Simulation summary

r2SCAN+rVV10 shifted to the HSE06 gap predicts that Tl2SbCl5 (C2) has an energy at which direct absorption first reaches 1 per micrometre of 3.07 eV, a theoretical absorption threshold measured from the band-gap energy of 0.05 eV, an energy at which direct absorption first reaches 10 per micrometre of 3.14 eV, a 589 nm absorption coefficient due to k-conserving transitions of 0.00 per μm and an ideal solar cell efficiency for a 0.5 μm thick absorber with direct absorption only of 3.6 %. r²SCAN gives Y3Ag2Sn4 (C2/m) (remark: metallic, and in good metals electrons carry most of the heat) a ratio of bulk modulus to shear modulus of 2.23, a longitudinal acoustic velocity of 4.03 km s⁻¹, a transverse sound velocity of 2.14 km s⁻¹, an average sound velocity of 2.39 km s⁻¹, a Debye temperature of 244 K and a minimum lattice contribution to the thermal conductivity of 0.54 W/(m·K). r2SCAN+rVV10 gives C10H8ClN3O2 (P-1) an n-type DOS effective mass of 10 mₑ, an effective density of states at the conduction band edge at 300 K of 8.4e+20 cm⁻³, a splitting between the lowest and second-lowest conduction bands of 0.22 eV, a hole mass of 5.9 mₑ, a hole DOS effective mass of 8.1 mₑ and a Nv at 300 K of 5.8e+20 cm⁻³. r²SCAN gives FeRhIrAl (F-43m) a perceptual lightness L* of 79, a CIELAB a* of -2, a CIE b* of 1 and a chroma C* of 3. r2SCAN+rVV10 gives AsTe2 (C2/m) a resistivity–mean free path product along the worst axis of 37.3 ×10⁻¹⁶ Ω m². r²SCAN gives Mg2Ag8Ga (C2/m) a minimum Mg–Ag interatomic distance of 2.82 Å, a minimum Ag–Ga interatomic distance of 2.83 Å and an Ag–Ag nearest-neighbor distance of 2.86 Å. r²SCAN gives Ni2PtZn2 (C2/m) an average volume of nickel atoms by Bader partitioning of 11.4 Å3, an average volume of platinum atoms by Bader partitioning of 18.1 Å3 and an average volume of zinc atoms by Bader partitioning of 10.8 Å3. r²SCAN gives V2Fe3Rh3 (Pmmm) a DOS at EF of 0.75 per eV per atom.